MS2 run on triclinic ScAlBr4Cl2 [P-1] (remark: doubtful: it includes the strain energy of another functional's geometry) finished: alloy formation enthalpy from the R-3 parent compounds ScAlCl6 and ScAlBr6 = 9.322 meV/atom